DFT results

compound & case & functional & remark & result \\
\hline
single water molecule incorporated molecularly or as two hydroxyl groups in amorphous indium gallium zinc oxide (In:Ga:Zn = 1:2:1) & charge 0, as two hydroxyls, with O bonded to Ga at 1.92 Å, Ga at 2.03 Å, and O bonded to Ga at 1.92 Å, Ga at 2.03 Å & r²SCAN & a learned potential made the glass & largest harmonic vibrational wavenumber with only the defect atoms free to move 3606 cm⁻¹; ⟨q_Bader⟩ of those O atoms -1.29 e \\
interstitial O in non-crystalline In-Zn oxide of metal ratio In:Zn = 1:1 & charge -2, as an oxide ion, with O bonded to Zn at 1.95 Å, Zn at 2.05 Å, In at 2.11 Å, In at 2.20 Å & r²SCAN & a learned potential made the glass & largest harmonic vibrational wavenumber with only the defect atoms free to move 543 cm⁻¹; Bader partial charge on that oxygen -1.28 e \\
one added water molecule (whole or as two hydroxyls) in amorphous Ga-Zn oxide (Ga:Zn = 1:5) & charge 0, as two hydroxyls, with O bonded to Zn at 2.02 Å, Zn at 2.03 Å, Zn at 2.22 Å, and O bonded to Zn at 1.99 Å, Zn at 2.03 Å, Zn at 2.08 Å & r²SCAN & a learned potential made the glass & largest harmonic vibrational wavenumber with only the defect atoms free to move 3194 cm⁻¹; ⟨q_Bader⟩ of those O atoms -1.29 e \\
O at an interstitial site in amorphous InGaZnO4 formed by cooling at 270 K/ps & charge -2, as an oxide ion, with O bonded to Zn at 2.11 Å, In at 2.11 Å, In at 2.15 Å, In at 2.30 Å & r²SCAN & a learned potential made the glass & largest harmonic vibrational wavenumber with only the defect atoms free to move 531 cm⁻¹; Bader partial charge on that oxygen -1.31 e \\
interstitial O in non-crystalline Ga-Zn oxide of metal ratio Ga:Zn = 5:1 & charge -2, as an oxide ion, with O bonded to Ga at 1.85 Å, Ga at 1.86 Å, Zn at 1.88 Å & r²SCAN & a learned potential made the glass & largest harmonic vibrational wavenumber with only the defect atoms free to move 711 cm⁻¹; Bader partial charge on that oxygen -1.31 e \\
amorphous indium zinc oxide (1:2 In:Zn) with one O replaced by N & charge -1, as a nitride ion, with N bonded to Zn at 1.91 Å, Zn at 1.97 Å, In at 2.05 Å, In at 2.30 Å & r²SCAN & a learned potential made the glass & largest harmonic vibrational wavenumber with only the defect atoms free to move 670 cm⁻¹; Bader partial charge on that nitrogen -1.49 e \\
F at an interstitial site in a-Ga2O3 & fluoride-type F with two Ga nearest neighbors (1.95, 1.98 Å), defect in the -1 state & r²SCAN & a learned potential made the glass & largest harmonic vibrational wavenumber with only the defect atoms free to move 457 cm⁻¹; Bader partial charge on that fluorine -0.78 e \\
fluorine-on-oxygen substitutional defect in amorphous indium-gallium-zinc oxide (In:Ga:Zn molar ratio of 2:3:1) & charge -1, as a fluoride ion, with two electrons trapped near it, with F bonded to Ga at 1.99 Å, In at 2.21 Å, In at 2.44 Å & r²SCAN & a learned potential made the glass & largest harmonic vibrational wavenumber with only the defect atoms free to move 354 cm⁻¹; Bader partial charge on that fluorine -0.81 e \\
one added water molecule (whole or as two hydroxyls) in amorphous In-Ga-Zn oxide (In:Ga:Zn = 2:1:2) & charge 0, as two hydroxyls, with O bonded to In at 2.11 Å, In at 2.22 Å, and O bonded to Ga at 1.85 Å, In at 2.16 Å & r²SCAN & a learned potential made the glass & largest harmonic vibrational wavenumber with only the defect atoms free to move 3214 cm⁻¹; ⟨q_Bader⟩ of those O atoms -1.30 e \\
fluorine interstitial (F_i) in a-In-Ga-Zn-O with In:Ga:Zn = 4:1:1 & charge state -1, fluoride ion, bond lengths F–Ga 1.88 Å and F–In 2.32 Å & r²SCAN & a learned potential made the glass & largest harmonic vibrational wavenumber with only the defect atoms free to move 432 cm⁻¹; Bader partial charge on that fluorine -0.80 e \\
amorphous indium gallium oxide (1:1 In:Ga) with one O replaced by Cl & charge -1, as a chloride ion, with two electrons trapped near it, with Cl bonded to In at 2.44 Å, Ga at 2.48 Å, Ga at 2.51 Å, In at 2.85 Å & r²SCAN & a learned potential made the glass; in a larger cell the conduction band may take its electrons & largest harmonic vibrational wavenumber with only the defect atoms free to move 298 cm⁻¹; Bader partial charge on that chlorine -0.66 e \\
one added water molecule (whole or as two hydroxyls) in amorphous In-Zn oxide (In:Zn = 2:1) & charge 0, as two hydroxyls, with O bonded to Zn at 1.94 Å, In at 2.24 Å, and O bonded to Zn at 2.10 Å, In at 2.21 Å, In at 2.25 Å & r²SCAN & a learned potential made the glass & largest harmonic vibrational wavenumber with only the defect atoms free to move 3543 cm⁻¹; ⟨q_Bader⟩ of those O atoms -1.29 e \\
interstitial O in non-crystalline In-Ga oxide of metal ratio In:Ga = 1:5 & charge -2, as an oxide ion, with O bonded to Ga at 1.89 Å, Ga at 1.94 Å, Ga at 1.97 Å & r²SCAN & a learned potential made the glass & largest harmonic vibrational wavenumber with only the defect atoms free to move 619 cm⁻¹; Bader partial charge on that oxygen -1.33 e \\
chlorine-on-oxygen substitutional defect in amorphous indium-gallium-zinc oxide (In:Ga:Zn molar ratio of 10:1:1) & charge +1, as a chloride ion, with Cl bonded to Ga at 2.41 Å, In at 2.63 Å, In at 2.77 Å & r²SCAN & a learned potential made the glass & largest harmonic vibrational wavenumber with only the defect atoms free to move 296 cm⁻¹; Bader partial charge on that chlorine -0.67 e \\
F at an interstitial site in a-In2O3 & fluoride-type F with two In nearest neighbors (2.11, 2.28 Å), defect in the -1 state & r²SCAN & a learned potential made the glass & largest harmonic vibrational wavenumber with only the defect atoms free to move 400 cm⁻¹; Bader partial charge on that fluorine -0.81 e \\
interstitial F in amorphous In-Ga-Zn oxide (In:Ga:Zn = 2:1:1) & charge -1, as a fluoride ion, with F bonded to In at 2.14 Å, In at 2.22 Å & r²SCAN & a learned potential made the glass & largest harmonic vibrational wavenumber with only the defect atoms free to move 343 cm⁻¹; Bader partial charge on that fluorine -0.78 e \\
interstitial Cl in non-crystalline In-Zn oxide of metal ratio In:Zn = 1:3 & charge -1, as a chloride ion, with Cl bonded to Zn at 2.51 Å, Zn at 2.53 Å, In at 2.71 Å, Zn at 2.75 Å & r²SCAN & a learned potential made the glass & largest harmonic vibrational wavenumber with only the defect atoms free to move 278 cm⁻¹; Bader partial charge on that chlorine -0.68 e \\
interstitial F in non-crystalline In-Ga oxide of metal ratio In:Ga = 2:1 & total charge -1, fluoride configuration, first shell of F: Ga/In/In at 1.98/2.21/2.35 Å & r²SCAN & a learned potential made the glass & largest harmonic vibrational wavenumber with only the defect atoms free to move 424 cm⁻¹; Bader partial charge on that fluorine -0.80 e \\
fluorine interstitial (F_i) in a-In-Ga-Zn-O with In:Ga:Zn = 3:1:2 & fluoride-type F with two Zn nearest neighbors (2.01, 2.17 Å), defect in the -1 state & r²SCAN & a learned potential made the glass & largest harmonic vibrational wavenumber with only the defect atoms free to move 320 cm⁻¹; Bader partial charge on that fluorine -0.82 e \\
nitrogen-on-oxygen substitutional defect in amorphous indium-gallium-zinc oxide (In:Ga:Zn molar ratio of 2:2:1) & charge -1, as a nitride ion, with N bonded to Ga at 1.89 Å, Ga at 1.91 Å, In at 2.11 Å, In at 2.35 Å & r²SCAN & a learned potential made the glass & largest harmonic vibrational wavenumber with only the defect atoms free to move 667 cm⁻¹; Bader partial charge on that nitrogen -1.61 e \\
amorphous indium zinc oxide (5:1 In:Zn) with one O replaced by F & charge state +1, F⁻ ion bound to In (2.22 Å), In (2.23 Å) and In (2.41 Å) & r²SCAN & a learned potential made the glass & largest harmonic vibrational wavenumber with only the defect atoms free to move 326 cm⁻¹; Bader partial charge on that fluorine -0.81 e \\
fluorine-on-oxygen substitutional defect in amorphous indium-gallium-zinc oxide (In:Ga:Zn molar ratio of 1:4:1) & charge state +1, F⁻ ion bound to Ga (1.85 Å), Ga (2.08 Å) and Ga (2.28 Å) & r²SCAN & a learned potential made the glass & largest harmonic vibrational wavenumber with only the defect atoms free to move 510 cm⁻¹; Bader partial charge on that fluorine -0.79 e \\
single water molecule incorporated molecularly or as two hydroxyl groups in amorphous indium gallium zinc oxide (In:Ga:Zn = 5:1:3) & charge 0, as two hydroxyls, with O bonded to In at 2.11 Å, Zn at 2.12 Å, In at 2.28 Å, and O bonded to Zn at 2.13 Å, In at 2.28 Å, Zn at 2.37 Å, Zn at 2.50 Å & r²SCAN & a learned potential made the glass & largest harmonic vibrational wavenumber with only the defect atoms free to move 3695 cm⁻¹; ⟨q_Bader⟩ of those O atoms -1.29 e \\
amorphous indium zinc oxide (1:5 In:Zn) with one O replaced by N & charge -1, as a nitride ion, with N bonded to Zn at 1.91 Å, Zn at 1.91 Å, Zn at 1.95 Å, In at 2.14 Å & r²SCAN & a learned potential made the glass; in a larger cell the conduction band may take its electrons & largest harmonic vibrational wavenumber with only the defect atoms free to move 622 cm⁻¹; Bader partial charge on that nitrogen -1.50 e \\
chlorine-on-oxygen substitutional defect in amorphous indium-gallium-zinc oxide (In:Ga:Zn molar ratio of 1:3:2) & charge +1, as a chloride ion, with Cl bonded to Ga at 2.25 Å, Zn at 2.46 Å, Zn at 2.70 Å & r²SCAN & a learned potential made the glass & largest harmonic vibrational wavenumber with only the defect atoms free to move 308 cm⁻¹; Bader partial charge on that chlorine -0.63 e \\
amorphous indium gallium oxide (1:2 In:Ga) with one O replaced by F & total charge +1, fluoride configuration, first shell of F: Ga/In/In at 1.84/2.38/2.62 Å & r²SCAN & a learned potential made the glass & largest harmonic vibrational wavenumber with only the defect atoms free to move 495 cm⁻¹; Bader partial charge on that fluorine -0.80 e \\
fluorine-on-oxygen substitutional defect in amorphous indium-gallium-zinc oxide (In:Ga:Zn molar ratio of 4:2:3) & charge -1, as a fluoride ion, with two electrons trapped near it, with F bonded to In at 2.10 Å, Ga at 2.33 Å, Zn at 2.44 Å & r²SCAN & a learned potential made the glass; in a larger cell the conduction band may take its electrons & largest harmonic vibrational wavenumber with only the defect atoms free to move 374 cm⁻¹; Bader partial charge on that fluorine -0.82 e \\
Cl on O's site in amorphous In-Ga-Zn oxide (In:Ga:Zn = 3:2:1) & charge +1, as a chloride ion, with Cl bonded to Ga at 2.31 Å, Zn at 2.34 Å, In at 2.77 Å, In at 2.77 Å & r²SCAN & a learned potential made the glass & largest harmonic vibrational wavenumber with only the defect atoms free to move 304 cm⁻¹; Bader partial charge on that chlorine -0.65 e \\
fluorine-on-oxygen substitutional defect in amorphous indium-gallium-zinc oxide (In:Ga:Zn molar ratio of 3:1:1) & charge -1, as a fluoride ion, with two electrons trapped near it, with F bonded to Zn at 2.02 Å, In at 2.11 Å & r²SCAN & a learned potential made the glass; in a larger cell the conduction band may take its electrons & largest harmonic vibrational wavenumber with only the defect atoms free to move 422 cm⁻¹; Bader partial charge on that fluorine -0.81 e \\
fluorine-on-oxygen substitutional defect in amorphous indium-gallium-zinc oxide (In:Ga:Zn molar ratio of 1:1:2) & charge +1, as a fluoride ion, with F bonded to In at 2.12 Å, Zn at 2.32 Å, Zn at 2.40 Å, In at 2.44 Å & r²SCAN & a learned potential made the glass & largest harmonic vibrational wavenumber with only the defect atoms free to move 364 cm⁻¹; Bader partial charge on that fluorine -0.80 e \\
interstitial O in amorphous In-Ga oxide (In:Ga = 3:1) & charge -2, as an oxide ion, with O bonded to In at 2.10 Å, In at 2.17 Å, In at 2.21 Å, In at 2.31 Å & r²SCAN & a learned potential made the glass & largest harmonic vibrational wavenumber with only the defect atoms free to move 557 cm⁻¹; Bader partial charge on that oxygen -1.30 e \\
oxygen interstitial (O_i) in a-In-Ga-Zn-O with In:Ga:Zn = 2:1:3 & charge -2, as an oxide ion, with O bonded to Ga at 1.91 Å, Zn at 1.91 Å, Zn at 1.94 Å, Zn at 2.11 Å & r²SCAN & a learned potential made the glass & largest harmonic vibrational wavenumber with only the defect atoms free to move 576 cm⁻¹; Bader partial charge on that oxygen -1.30 e \\